DFT results

| formula | system | method | remark | average two-dimensional elastic modulus E2D [N/m] |
|---|---|---|---|---|
| MoSe2 | sheet | DFT (PBEsol) | - | 114.2 |
| ordered In0.5Ga0.5O | atomically thin sheet | DFT (PBEsol) | - | 92.02 |
| Li3Ga2FeS6 | atomically thin sheet | PET-OMat-S (machine-learned potential) | not the ground state | 32.90 |
| ordered SnS0.5Se0.5 | atomically thin sheet | DFT (LDA) | - | 38.21 |
| PbTe | sheet | PET-MAD-S 1.6 (machine-learned potential) | - | 34.86 |
| ordered W0.5Mo0.5Te2 | atomically thin sheet | Stillinger-Weber (force field) | - | 82.14 |
| Sb2Se2Te | sheet | DFT (PBEsol) | - | 60.71 |
| BiSbTe3 | atomically thin sheet | PBE+D3(BJ) | - | 57.14 |
| Zr3SnS8 | atomically thin sheet | DFT (r2SCAN) | - | 68.62 |
| BiSbSe3 | atomically thin sheet | DFT (PBEsol) | - | 64.40 |
| MoSSe | sheet | DFT (PBE) | - | 112.3 |
| ordered CdS0.5Se0.5 | atomically thin sheet | DFT (PBEsol) | - | 63.78 |
| Zn2PI | atomically thin sheet | DFT (PBEsol) | - | 61.38 |
| tungsten diselenide | atomically thin sheet | revPBE | - | 111.0 |
| zinc(II) sulfide | atomically thin sheet | PET-OMat-S (machine-learned potential) | - | 43.75 |
| ScSbSe2Te | atomically thin sheet | DFT (PBE) | - | 61.43 |